{"formula": "tetragonal MnNi6Al", "sg": "#123", "xc": "r2SCAN meta-GGA", "ΔHf [eV/atom]": -0.30}
{"formula": "monoclinic N2SeS2O2", "sg": "#15", "xc": "r2SCAN+rVV10", "lattice energy (E_latt) [kJ/mol]": 92.0}
{"formula": "Ca6N2Te3", "sg": "R-3c", "case": "(32-54) surface", "xc": "r2SCAN+rVV10", "specific surface energy [J m⁻²]": 0.87}
{"formula": "orthorhombic Ca5Ga2As6", "sg": "#55", "xc": "the study of doping limits (r2SCAN+rVV10, against HSE06's band edges)", "n-type pinning energy below the CBM [eV]": -0.36, "lowest Fermi level attainable by p-type doping, referenced to the VBM [eV]": -0.68}
{"formula": "orthorhombic Ti2NiB2", "sg": "#65", "xc": "r2SCAN meta-GGA", "remark": "the magnetic order is undecided", "net magnetic moment μ [μB/atom]": 0.00}
{"formula": "monoclinic Hf5ZrC4", "sg": "#12", "xc": "r2SCAN meta-GGA", "ρ [g/cm³]": 11.40, "decomposition energy ΔEd (compound minus competing phases) [meV/atom]": 76, "cohesive energy (E_coh) [eV/atom]": 7.64, "density of states at the Fermi level [per eV per atom]": 0.58}
{"formula": "KBaNbS4", "sg": "Pnma", "xc": "HSE06 with spin-orbit coupling", "minimum direct gap minus fundamental gap from HSE06 with spin-orbit coupling [eV]": 0.00, "SOC-induced band gap narrowing (HSE06) [eV]": 0.00}
{"formula": "orthorhombic CaSc2S4", "sg": "#62", "case": "neutral missing S atom", "xc": "r2SCAN meta-GGA", "ΔM_tot per vacancy [μB]": 0.00}
{"formula": "triclinic Ac2Sn3", "sg": "#2", "xc": "r2SCAN meta-GGA", "ΔHf [eV/atom]": -0.78}
{"formula": "LiSr2MgSn2", "sg": "P21/c", "xc": "r2SCAN meta-GGA", "bulk modulus K [GPa]": 35}
{"formula": "tetragonal Na2MgSnS4", "sg": "#82", "xc": "r2SCAN+rVV10", "mean atomic volume [Å³/atom]": 24.8}
{"formula": "Ag2HgSnSe2S2", "sg": "Pc", "xc": "HSE06 hybrid DFT", "ΔHf [eV/atom]": -0.34}